First-principles data

At the DFT-r2SCAN level, ReMgSr$_2$S$_6$ (No. 87) shows a density of states within about 0.2 eV of the Fermi energy of 0.361 states/eV per atom, a spin polarization near E$_F$ of 83.06 %, a max. atomic spin moment m$_s$ of 0.760 μ_B and an energy relative to the Fm$\bar{3}$m phase of -85.00 meV per atom.
At the DFT-PBEsol level, Ir$_2$N (No. 225) shows a density of states within about 0.2 eV of the Fermi energy of 0.636 states/eV per atom, a mean Fermi speed of 5.601 10⁵ m/s, a direction-averaged ω$_p$ of 7.032 eV and an orientation-averaged ρλ product of 6.650 10⁻¹⁶ Ω m².
At the PBE+D3 level, copper gallium disulfide (No. 156) shows a density of states within about 0.2 eV of the Fermi energy of 0.121 states/eV per atom.
According to rSCAN, MnZr2Al (Fm-3m) has a density of states within about 0.2 eV of the Fermi energy of 0.792 states/eV per atom, a mean Fermi speed of 2.156 10⁵ m/s, a spin polarization near E$_F$ of -18.38 % and a max. atomic spin moment m$_s$ of 3.842 μ_B.
At the WC level, Zr$_4$HfN$_5$ (No. 87) shows a density of states within about 0.2 eV of the Fermi energy of 0.318 states/eV per atom.
According to DFT-PBEsol, double perovskite OsZnBa$_2$O$_6$ (3 GPa) has a density of states within about 0.2 eV of the Fermi energy of 0.480 states/eV per atom, a spin polarization near E$_F$ of 79.81 % and a max. atomic spin moment m$_s$ of 0.778 μ_B.
At the DFT-PBEsol level, NbV$_2$C$_2$Sn (No. 44) (3 GPa) shows a density of states within about 0.2 eV of the Fermi energy of 0.865 states/eV per atom.
According to LAK, MoW (No. 65) ((010) plane strained biaxially by -0.75%) has a density of states within about 0.2 eV of the Fermi energy of 0.433 states/eV per atom, a mean Fermi speed of 8.032 10⁵ m/s and an average in-plane stress (tensile positive) of -3.696 GPa.
According to rev-vdW-DF2, an atomically thin sheet of niobium(IV) oxide (uniaxial strain of +0.8% parallel to the shortest primitive vector) (remark: doubtful: the cells may differ in a second way, such as a distortion that only some of them made, so their differences needn't come from the stated change) has a density of states within about 0.2 eV of the Fermi energy of 0.670 states/eV per atom, an elastic strain energy of -0.243 meV per atom and a 2D uniaxial stress σ (positive in tension) of 0.791 N/m.
At the DFT (LDA) level, Ti$_4$CN$_2$ (No. 139) (with the lattice vectors of Hf$_4$CN$_2$) shows a density of states within about 0.2 eV of the Fermi energy of 0.733 states/eV per atom.
According to DFT-PBEsol, CuNb (No. 187) has a density of states within about 0.2 eV of the Fermi energy of 0.784 states/eV per atom and a mean Fermi speed of 5.116 10⁵ m/s.
At the LDA (VWN) level, Al$_3$Ga$_3$Ni$_2$Pt$_2$ (No. 6) ((001) plane strained biaxially by +3%) shows a density of states within about 0.2 eV of the Fermi energy of 0.238 states/eV per atom.
At the DFT-PBE level, NbTaLi$_2$S$_6$ (No. 148) (under uniaxial strain of -1.5% in the [0001] direction, other dimensions fixed) shows a density of states within about 0.2 eV of the Fermi energy of 0.051 states/eV per atom.
At the DFT-r2SCAN level, Ge$_5$C$_3$ (No. 156) shows a density of states within about 0.2 eV of the Fermi energy of 0.312 states/eV per atom.
According to rev-vdW-DF2, GeSb$_2$S$_4$ (No. 166) has a density of states within about 0.2 eV of the Fermi energy of 0.411 states/eV per atom and an energy relative to the R3m phase of 173.3 meV per atom.
At the DFT-PBE level, RuTl$_3$F$_6$ (No. 225) shows a density of states within about 0.2 eV of the Fermi energy of 0.751 states/eV per atom, a spin polarization near E$_F$ of -100 % and a max. atomic spin moment m$_s$ of 0.832 μ_B.
At the r²SCAN+rVV10 level, Cd$_2$Si$_2$As$_3$Br$_3$ (No. 8) shows a density of states within about 0.2 eV of the Fermi energy of 0.138 states/eV per atom.
At the DFT-r2SCAN level, fcc yttrium(III) hydride ((001) plane strained biaxially by -1.2%) shows a density of states within about 0.2 eV of the Fermi energy of 0.051 states/eV per atom, an elastic strain energy of -0.036 meV per atom and an average in-plane stress (tensile positive) of -0.094 GPa.
At the DFT-PBE level, Al$_2$Pd (No. 225) shows a density of states within about 0.2 eV of the Fermi energy of 0.390 states/eV per atom, a mean Fermi speed of 10.52 10⁵ m/s, a Voigt–Reuss–Hill shear modulus of 33.50 GPa, a Young's modulus E in the Hill approximation of 91.23 GPa, an elastic stiffness c11 of 147.0 GPa and an elastic stiffness c12 of 91.52 GPa.
According to DFT (LDA), Al$_3$CoPtIr (No. 99) (under uniaxial strain of +1.6% in the [100] direction, other dimensions fixed) has a density of states within about 0.2 eV of the Fermi energy of 0.404 states/eV per atom.
According to DFT-PBE, δ′-niobium mononitride (initial structure: NiAs type) has a density of states within about 0.2 eV of the Fermi energy of 0.305 states/eV per atom, a mean Fermi speed of 4.610 10⁵ m/s and a total energy with respect to the NaCl-type structure of -20.48 meV per atom.
At the PBE+D3(BJ) level, GaNaSeTe (No. 160) shows a density of states within about 0.2 eV of the Fermi energy of 0.835 states/eV per atom and a mean Fermi speed of 3.602 10⁵ m/s.
At the DFT (LDA) level, InHgEu$_2$ (No. 225) (remark: doubtful) shows a density of states within about 0.2 eV of the Fermi energy of 0.659 states/eV per atom and a spin polarization near E$_F$ of -2.80 %.
According to DFT-r2SCAN, perovskite MgCNi$_3$ has a density of states within about 0.2 eV of the Fermi energy of 0.843 states/eV per atom.